Simulation summary

compound	symmetry	system	method	remark	result
MoZr2TiN2	Amm2	-	mBEEF	-	electronic DOS in a window of about ±0.2 eV centered on the Fermi energy 0.514 states/eV per atom
Nb3TiC2Sn2	P3m1	-	PBEsol+SOC	-	electronic DOS in a window of about ±0.2 eV centered on the Fermi energy 0.497 states/eV per atom
Hf2ZnAl	P4/mmm	-	DFT (PBEsol)	-	electronic DOS in a window of about ±0.2 eV centered on the Fermi energy 0.779 states/eV per atom; Fermi velocity averaged over the Fermi surface 3.718 10⁵ m/s; GH 53.55 GPa; VRH Young's modulus 139.6 GPa; relative energy E_rel (reference: Pmmm structure) -6.73 meV/atom; polycrystalline Poisson's ratio ν (Hill average) 0.303
Nb2ZrSeTe5	P3m1	+1.2% biaxial strain in the (0001) plane	MGGAC	-	electronic DOS in a window of about ±0.2 eV centered on the Fermi energy 0.636 states/eV per atom
Ti4MgSiC2	P-6m2	-	r2SCAN+SOC	-	electronic DOS in a window of about ±0.2 eV centered on the Fermi energy 0.467 states/eV per atom
Co4InSn2Sb	I4/mmm	-	DFT (PBEsol)	-	electronic DOS in a window of about ±0.2 eV centered on the Fermi energy 0.829 states/eV per atom
RhCo3C	Pm-3m	on the lattice of RhCo3N	HSE06 hybrid DFT	-	electronic DOS in a window of about ±0.2 eV centered on the Fermi energy 0.267 states/eV per atom; spin polarization near EF -36.28 %; max. atomic spin moment ms 2.019 μB
MgZnGa	I4mm	-	HSE06 hybrid DFT	-	electronic DOS in a window of about ±0.2 eV centered on the Fermi energy 0.298 states/eV per atom
anti-CdI2-type Ta2C	-	-	TPSS	-	electronic DOS in a window of about ±0.2 eV centered on the Fermi energy 0.242 states/eV per atom
CaLaRu4Ge4	P4/mmm	-	DFT (PBEsol)	-	electronic DOS in a window of about ±0.2 eV centered on the Fermi energy 0.499 states/eV per atom
FeIr2Co	Pmmn	-	DFT (PBEsol)	-	electronic DOS in a window of about ±0.2 eV centered on the Fermi energy 1.259 states/eV per atom; spin polarization near EF 25.93 %; max. atomic spin moment ms 1.898 μB
VCuCd2	P4/mmm	on the lattice of VCuGa2	DFT (PBEsol)	-	electronic DOS in a window of about ±0.2 eV centered on the Fermi energy 0.807 states/eV per atom; Fermi velocity averaged over the Fermi surface 2.797 10⁵ m/s; spin polarization near EF -37.60 %; max. atomic spin moment ms 0.843 μB; polycrystalline Poisson's ratio ν (Hill average) 0.376; longitudinal sound speed in the polycrystalline material 6.015 km/s
CoSe2	C2/m	at 9 GPa	r2SCAN+rVV10	-	electronic DOS in a window of about ±0.2 eV centered on the Fermi energy 0.252 states/eV per atom
Si2Te3	P1	-	r2SCAN meta-GGA	-	electronic DOS in a window of about ±0.2 eV centered on the Fermi energy 0.317 states/eV per atom
BaNbF6	Fm-3m	-	DFT (PBEsol)	doubtful: the average over energy may be far from the value at the Fermi level itself, and can even change the other way	electronic DOS in a window of about ±0.2 eV centered on the Fermi energy 1.767 states/eV per atom
TiCoNiCu	Pmmm	-	HSEsol	-	electronic DOS in a window of about ±0.2 eV centered on the Fermi energy 0.138 states/eV per atom; GH 99.27 GPa; VRH Young's modulus 258.6 GPa; polycrystalline Poisson's ratio ν (Hill average) 0.303; longitudinal sound speed in the polycrystalline material 6.428 km/s; speed of sound (shear waves, polycrystal) 3.420 km/s